Q: What does transition-state theory on optB88-vdW//r²SCAN+rVV10 give for the reaction Hf(MeCp)2Me(OMe) → C14H19HfO* + H* (by C-H scission; Hf(MeCp)2Me(OMe) = methoxo(methyl)bis(methylcyclopentadienyl)hafnium) at a full inhibitor layer of butanethiol (bound by BuSH → C4H9S* + ½ H2; 6.1 per nm²), less one molecule per cell, on bare tungsten(110) (at a gas pressure of 10 Pa, in a 1.48 nm² simulation cell) (remark: not checked against measurements; an unconfirmed saddle; the reference layer relaxed to a lower form; with estimated vibrations)?
A: The Arrhenius Ea of the reaction from the adsorbed state at 250 °C is 2.01 eV, the log10 of the surface reaction rate constant relative to the adsorbed state, k in s⁻¹, T = 250 °C is -8.7, the decadic logarithm of the reverse reaction rate constant, k in s⁻¹, at 250 °C is 8.5 and the log10 of the reactive sticking coefficient at 250 °C is -19.2.

Task: estimate the transition-state theory on r²SCAN+rVV10 result for the reaction Rh(acac)3 → C15H20O6Rh* + H* (by C-H scission; Rh(acac)3 = tris(acetylacetonato)rhodium) at a full inhibitor layer of aniline (bound by aniline → C6H6N* + ½ H2; 1.9 per nm²) on bare ruthenium(0001) (at a gas pressure of 10 Pa, in a 1.57 nm² simulation cell) (remark: not checked against measurements; with estimated vibrations).
Answer: Arrhenius Ea of the reaction from the adsorbed state at 250 °C 0.27 eV, log₁₀ of the Arrhenius prefactor for the surface reaction starting from the adsorbed state, in s⁻¹, at 250 °C 9.1, log10 of the surface reaction rate constant relative to the adsorbed state, k in s⁻¹, T = 250 °C 6.5, decadic logarithm of the reverse reaction rate constant, k in s⁻¹, at 250 °C 5.2 and log10 of the reactive sticking coefficient at 250 °C -3.5

Task: estimate the transition-state theory on r²SCAN+rVV10 result for the reaction Ru(cymene)(chd·H)* + H2 → RuH(cymene)* + chd·H2 on β-Si3N4(0001) with 6.0 OH and 6.0 NH per nm², carrying the product of O-H* + Ru(cymene)(chd) → O-Ru(cymene)(chd·H)* (at a gas pressure of 10 Pa, in a 1.50 nm² simulation cell) (remark: not checked against measurements; a lower path may exist; the saddle may be that of another motion; the slab has a lower form).
Answer: Arrhenius Ea of the reaction from the adsorbed state at 250 °C 0.65 eV, log₁₀ of the Arrhenius prefactor for the surface reaction starting from the adsorbed state, in s⁻¹, at 250 °C 13.2, log10 of the surface reaction rate constant relative to the adsorbed state, k in s⁻¹, T = 250 °C 7.0, decadic logarithm of the reverse reaction rate constant, k in s⁻¹, at 250 °C 5.7 and log10 of the reactive sticking coefficient at 250 °C -6.2

Task: estimate the transition-state theory on HSE06-D3(BJ)//r²SCAN+rVV10 result for the reaction Ge-H* + MoO2Cl2 → Ge-Cl* + MoHO2Cl on H-covered Si0.5Ge0.5(100)-(2×1) in which both atoms of every dimer carry one H each (at a gas pressure of 10 Pa, in a 1.22 nm² simulation cell) (remark: r2SCAN+rVV10 missed its lab check on sticking probabilities; one random arrangement of the alloy).
Answer: Arrhenius Ea of the reaction from the adsorbed state at 250 °C 0.84 eV, log10 of the surface reaction rate constant relative to the adsorbed state, k in s⁻¹, T = 250 °C 4.2, decadic logarithm of the reverse reaction rate constant, k in s⁻¹, at 250 °C 9.5 and log10 of the reactive sticking coefficient at 250 °C -7.0

Q: What does transition-state theory on optB88-vdW//r²SCAN+rVV10 give for the reaction O-H* + hexyne → O-(hexyne·H)* (with one of the surface's O pulled off it and onto the C; hexyne = 3-hexyne) on Cu2O(100) with a bridging OH density of 5.6 nm⁻², as a model of the native oxide on Cu (at a gas pressure of 10 Pa, in a 1.43 nm² simulation cell) (remark: r2SCAN+rVV10 missed its lab check on sticking probabilities; a lower path may exist)?
A: The Arrhenius Ea of the reaction from the adsorbed state at 250 °C is 1.36 eV, the log10 of the surface reaction rate constant relative to the adsorbed state, k in s⁻¹, T = 250 °C is -1.8, the decadic logarithm of the reverse reaction rate constant, k in s⁻¹, at 250 °C is -5.5 and the log10 of the reactive sticking coefficient at 250 °C is -11.8.

Task: estimate the transition-state theory on rev-vdW-DF2//r²SCAN+rVV10 result for the reaction MoCl5 → MoCl5* (between the inhibitors) at a full inhibitor layer of ethanol (bound by EtOH → C2H5O* + ½ H2; 5.4 per nm²) on bare cobalt(0001) (at a gas pressure of 10 Pa, in a 1.47 nm² simulation cell) (remark: not checked against measurements; from a constrained structure, not a true saddle; the adsorbed precursor is ionized, so this holds only at about one per cell; the inhibitors move aside, over an unknown barrier; the top may be a constrained point on the way into the layer; with estimated vibrations).
Answer: Arrhenius Ea of the reaction from the adsorbed state at 400 °C 0.59 eV, log10 of the surface reaction rate constant relative to the adsorbed state, k in s⁻¹, T = 400 °C 7.7 and log10 of the gross forward rate per site in s⁻¹ at 400 °C, not corrected for the reverse reaction 4.0

Task: estimate the transition-state theory on optB88-vdW//r²SCAN+rVV10 result for the reaction [C8H18O3P]* + Mo(CO)6 → [C8H18O3P]Mo(CO)5* + CO at a full inhibitor layer of octylphosphonic acid (bound by OctPO3H2 → OctPO3H2*; 4.5 per nm²), less one molecule per cell, on a-Al2O3 with an OH site density of 7.2 sites/nm² (at a gas pressure of 10 Pa, in a 1.11 nm² simulation cell) (remark: not checked against measurements; one patch of a glass that a learned potential made; the reference layer relaxed to a lower form; the slab has a lower form; with estimated vibrations).
Answer: Arrhenius Ea of the reaction from the adsorbed state at 250 °C 1.82 eV, log10 of the surface reaction rate constant relative to the adsorbed state, k in s⁻¹, T = 250 °C -5.3, decadic logarithm of the reverse reaction rate constant, k in s⁻¹, at 250 °C 11.5 and log10 of the reactive sticking coefficient at 250 °C -14.7

Task: estimate the transition-state theory on optB88-vdW//r²SCAN+rVV10 result for the reaction [C3H7O]* + Hf(NMe2)4 → NMe2* + [C3H7O]Hf(NMe2)3 (Hf(NMe2)4 = tetrakis(dimethylamido)hafnium) at a full inhibitor layer of isopropanol (bound by iPrOH → C3H7O* + ½ H2; 3.4 per nm²) on bare Cu(111) (1.48 nm² cell, gas at 10 Pa) (remark: not checked against measurements; from a constrained structure, not a true saddle; with estimated vibrations).
Answer: Arrhenius Ea of the reaction from the adsorbed state at 250 °C 0.80 eV, log10 of the surface reaction rate constant relative to the adsorbed state, k in s⁻¹, T = 250 °C 2.2, decadic logarithm of the reverse reaction rate constant, k in s⁻¹, at 250 °C 3.6 and log10 of the reactive sticking coefficient at 250 °C -10.0

Q: What does transition-state theory on HSE06-D3(BJ)//r²SCAN+rVV10 give for the reaction O-H* + RuCp2 → O-Ru(C5H5)* + CpH (RuCp2 = bis(cyclopentadienyl)ruthenium) on (101)-oriented α-cristobalite SiO2 with single ≡Si–OH groups at a surface concentration of 4.9 nm⁻² (at a gas pressure of 10 Pa, in a 1.63 nm² simulation cell) (remark: r2SCAN+rVV10 missed its lab check on sticking probabilities)?
A: The Arrhenius Ea of the reaction from the adsorbed state at 250 °C is 2.03 eV, the log10 of the surface reaction rate constant relative to the adsorbed state, k in s⁻¹, T = 250 °C is -7.0, the decadic logarithm of the reverse reaction rate constant, k in s⁻¹, at 250 °C is 8.0 and the log10 of the gross forward rate per site in s⁻¹ at 250 °C, not corrected for the reverse reaction is -12.0.

Task: estimate the transition-state theory on optB88-vdW//r²SCAN+rVV10 result for the reaction Ru(EtCp)2 → C14H17Ru* + H* (by C-H scission, on the surface's metal atoms; Ru(EtCp)2 = bis(ethylcyclopentadienyl)ruthenium) at a full inhibitor layer of p-toluidine (bound by toluidine → C7H8N* + ½ H2; 5.6 per nm²) on clean TiN(100) (at a gas pressure of 10 Pa, in a 1.78 nm² simulation cell) (remark: not checked against measurements; a surface atom is drawn up, over an unknown barrier; from a constrained structure, not a true saddle; its electronic state is in doubt; with estimated vibrations).
Answer: Arrhenius Ea of the reaction from the adsorbed state at 250 °C 7.12 eV, log10 of the surface reaction rate constant relative to the adsorbed state, k in s⁻¹, T = 250 °C -55.1 and log10 of the reactive sticking coefficient at 250 °C -67.2

Task: estimate the transition-state theory on HSE06-D3(BJ)//r²SCAN+rVV10 result for the reaction O-H* + CoCp2 → O-Co(C5H5)* + CpH (CoCp2 = bis(cyclopentadienyl)cobalt) on a-HfO2 with an OH site density of 6.7 sites/nm² (at a gas pressure of 10 Pa, in a 1.19 nm² simulation cell) (remark: r2SCAN+rVV10 missed its lab check on sticking probabilities; a spin crossing wasn't calculated; its electronic state is in doubt; one patch of a glass that a learned potential made).
Answer: Arrhenius Ea of the reaction from the adsorbed state at 250 °C 1.52 eV, log10 of the surface reaction rate constant relative to the adsorbed state, k in s⁻¹, T = 250 °C -2.4, decadic logarithm of the reverse reaction rate constant, k in s⁻¹, at 250 °C 7.7 and log10 of the reactive sticking coefficient at 250 °C -8.2

Q: What does transition-state theory on HSE06-D3(BJ)//r²SCAN+rVV10 give for the reaction O-H* + Hf(NEtMe)4 → O-Hf(NEtMe)3* + HNEtMe (Hf(NEtMe)4 = tetrakis(ethylmethylamido)hafnium) on 4H-SiC(0001), with one OH on each top Si atom (1.80 nm² cell, gas at 10 Pa) (remark: r2SCAN+rVV10 missed its lab check on sticking probabilities; on the hexagonally stacked one of this polytype's two terraces)?
A: The Arrhenius Ea of the reaction from the adsorbed state at 250 °C is 0.10 eV, the log10 of the surface reaction rate constant relative to the adsorbed state, k in s⁻¹, T = 250 °C is 11.4, the decadic logarithm of the reverse reaction rate constant, k in s⁻¹, at 250 °C is 10.5 and the log10 of the reactive sticking coefficient at 250 °C is -1.2.

Task: estimate the transition-state theory on optB88-vdW//r²SCAN+rVV10 result for the reaction [C2H5O]* + Ru(tmm)(CO)3 → [C2H5O]Ru(tmm)(CO)2* + CO (Ru(tmm)(CO)3 = tricarbonyl(trimethylenemethane)ruthenium) at a full inhibitor layer of ethanol (bound by EtOH + OH* → C2H5O* + H2O; 5.7 per nm²) on wurtzite CoO(0001) with 5.7 bridging OH per nm² (a model of cobalt's native oxide) (1.40 nm² cell, gas at 10 Pa) (remark: not checked against measurements; from a constrained structure, not a true saddle; this method nearly closes the oxide's gap; with estimated vibrations).
Answer: Arrhenius Ea of the reaction from the adsorbed state at 250 °C 4.47 eV, log10 of the surface reaction rate constant relative to the adsorbed state, k in s⁻¹, T = 250 °C -30.0 and log10 of the reactive sticking coefficient at 250 °C -43.9

Q: What does transition-state theory on r²SCAN+rVV10 give for the reaction Mo(NMe2)3* + H2 → MoH(NMe2)2* + HNMe2 on Si(100)-(2×1), with one H on each dimer atom, carrying the product of Si-H* + Mo(NMe2)4 → Si-Mo(NMe2)3* + HNMe2 (1.18 nm² cell, gas at 10 Pa) (remark: not checked against measurements; a lower path may exist; the precursor's own reaction is doubtful)?
A: The Arrhenius Ea of the reaction from the adsorbed state at 250 °C is 1.08 eV, the log₁₀ of the Arrhenius prefactor for the surface reaction starting from the adsorbed state, in s⁻¹, at 250 °C is 13.8, the log10 of the surface reaction rate constant relative to the adsorbed state, k in s⁻¹, T = 250 °C is 3.3, the decadic logarithm of the reverse reaction rate constant, k in s⁻¹, at 250 °C is 8.3 and the log10 of the reactive sticking coefficient at 250 °C is -10.7.

Q: What does transition-state theory on rev-vdW-DF2//r²SCAN+rVV10 give for the reaction Ru(cymene)(chd) → C16H21Ru* + H* (by C-H scission; Ru(cymene)(chd) = (1,3-cyclohexadiene)(p-cymene)ruthenium) on bare molybdenum(110) (at a gas pressure of 10 Pa, in a 1.12 nm² simulation cell) (remark: this method missed its lab check on sticking probabilities; crowded by its periodic images; the adsorbed molecule has a nearly broken bond)?
A: The Arrhenius Ea of the reaction from the adsorbed state at 250 °C is 1.53 eV and the log10 of the surface reaction rate constant relative to the adsorbed state, k in s⁻¹, T = 250 °C is -2.0.

Q: What does transition-state theory on r²SCAN+rVV10 give for the reaction Ru(tmm)(CO)3 → Ru(tmm)(CO)2* + CO (Ru(tmm)(CO)3 = tricarbonyl(trimethylenemethane)ruthenium) at a full inhibitor layer of aniline (bound by aniline + OH* → C6H6N* + H2O; 2.7 per nm²) on amorphous MoO3 slab with a surface OH density of 4.1 per nm², modeling the native oxide on molybdenum (at a gas pressure of 10 Pa, in a 1.46 nm² simulation cell) (remark: not checked against measurements; from a constrained structure, not a true saddle; one patch of a glass that a learned potential made; with estimated vibrations)?
A: The Arrhenius Ea of the reaction from the adsorbed state at 250 °C is 1.84 eV, the log₁₀ of the Arrhenius prefactor for the surface reaction starting from the adsorbed state, in s⁻¹, at 250 °C is 14.0, the log10 of the surface reaction rate constant relative to the adsorbed state, k in s⁻¹, T = 250 °C is -3.7, the decadic logarithm of the reverse reaction rate constant, k in s⁻¹, at 250 °C is 7.6 and the log10 of the reactive sticking coefficient at 250 °C is -14.8.

Task: estimate the transition-state theory on rev-vdW-DF2//r²SCAN+rVV10 result for the reaction Ru(tmm)(CO)3 → C7H5O3Ru* + H* (by C-H scission; Ru(tmm)(CO)3 = tricarbonyl(trimethylenemethane)ruthenium) on bare tantalum(110) (at a gas pressure of 10 Pa, in a 1.23 nm² simulation cell) (remark: this method missed its lab check on sticking probabilities; the adsorbed molecule has a nearly broken bond).
Answer: Arrhenius Ea of the reaction from the adsorbed state at 250 °C 0.44 eV and log10 of the surface reaction rate constant relative to the adsorbed state, k in s⁻¹, T = 250 °C 9.0

Q: What does transition-state theory on optB88-vdW//r²SCAN+rVV10 give for the reaction Ge-H* + MoO2Cl2 → Ge-Cl* + MoHO2Cl on Ge(100) (2×1) reconstructed surface with every dimer atom capped by one H (at a gas pressure of 10 Pa, in a 1.28 nm² simulation cell) (remark: r2SCAN+rVV10 missed its lab check on sticking probabilities)?
A: The Arrhenius Ea of the reaction from the adsorbed state at 250 °C is 0.76 eV, the log10 of the surface reaction rate constant relative to the adsorbed state, k in s⁻¹, T = 250 °C is 4.9, the decadic logarithm of the reverse reaction rate constant, k in s⁻¹, at 250 °C is 10.6 and the log10 of the reactive sticking coefficient at 250 °C is -7.5.

Q: What does transition-state theory on optB88-vdW//r²SCAN+rVV10 give for the reaction O-H* + MoO2Cl2 → O-MoO2Cl* + HCl at a full inhibitor layer of 3-hexyne (bound by hexyne + H* → C6H11*; 2.7 per nm²), less one molecule per cell, on amorphous WO3 with 4.1 OH per nm² (a model of tungsten's native oxide) (1.46 nm² cell, gas at 10 Pa) (remark: not checked against measurements; one patch of a glass that a learned potential made; the top may be a constrained point on the way into the layer; with estimated vibrations)?
A: The Arrhenius Ea of the reaction from the adsorbed state at 400 °C is 0.40 eV, the log10 of the surface reaction rate constant relative to the adsorbed state, k in s⁻¹, T = 400 °C is 9.0, the decadic logarithm of the reverse reaction rate constant, k in s⁻¹, at 400 °C is 12.3 and the log10 of the reactive sticking coefficient at 400 °C is -3.2.

Task: estimate the transition-state theory on ωB97M-V//r²SCAN+rVV10 result for the reaction Mo(CO)2(NO)* + H2 → Mo(CO)(NO)(H2)* + CO (with further changes of bonds, with the co-reactant's H-H bond parted) on hydroxylated monoclinic ZrO2(-111), with 4.5 bridging OH per nm², carrying the product of O-H* + Mo(MeCp)(CO)2(NO) → O-Mo(CO)2(NO)* + MeCpH (at a gas pressure of 10 Pa, in a 1.33 nm² simulation cell) (remark: not checked against measurements; the reference surface relaxed to a lower form).
Answer: Arrhenius Ea of the reaction from the adsorbed state at 250 °C 0.70 eV, log10 of the surface reaction rate constant relative to the adsorbed state, k in s⁻¹, T = 250 °C 3.3, decadic logarithm of the reverse reaction rate constant, k in s⁻¹, at 250 °C 12.2 and log10 of the reactive sticking coefficient at 250 °C -8.8

Q: What does transition-state theory on r²SCAN+rVV10 give for the reaction RuCp2 → C10H9Ru* + H* (by C-H scission; RuCp2 = bis(cyclopentadienyl)ruthenium) on bare NiSi(010), in the setting Pnma, whose b is the shortest axis (1.13 nm² cell, gas at 10 Pa) (remark: this method missed its lab check on sticking probabilities; a higher saddle may lie on the way; crowded by its periodic images; the adsorbed molecule has a nearly broken bond; the slab has a lower form; with estimated vibrations)?
A: The Arrhenius Ea of the reaction from the adsorbed state at 250 °C is 1.38 eV, the log₁₀ of the Arrhenius prefactor for the surface reaction starting from the adsorbed state, in s⁻¹, at 250 °C is 12.3 and the log10 of the surface reaction rate constant relative to the adsorbed state, k in s⁻¹, T = 250 °C is -1.0.

Task: estimate the transition-state theory on HSE06-D3(BJ)//r²SCAN+rVV10 result for the reaction N-H* + Ru(EtCp)2 → N-Ru(EtCp)* + EtCpH (Ru(EtCp)2 = bis(ethylcyclopentadienyl)ruthenium) at a full inhibitor layer of (dimethylamino)trimethylsilane (bound by SiMe3(NMe2) + H* → SiC3H9* + C2H7N; 2.5 per nm²) on a-Si2N2O (NH2: 1.7 nm⁻², OH: 3.4 nm⁻², NH: 3.4 nm⁻²) (at a gas pressure of 10 Pa, in a 1.18 nm² simulation cell) (remark: not checked against measurements; a higher saddle may lie on the way; from a constrained structure, not a true saddle; its edge-sharing tetrahedra may be unusually reactive; one patch of a glass that a learned potential made; the slab has a lower form; with estimated vibrations).
Answer: Arrhenius Ea of the reaction from the adsorbed state at 250 °C 3.58 eV, log10 of the surface reaction rate constant relative to the adsorbed state, k in s⁻¹, T = 250 °C -21.7, decadic logarithm of the reverse reaction rate constant, k in s⁻¹, at 250 °C 10.4 and log10 of the reactive sticking coefficient at 250 °C -34.2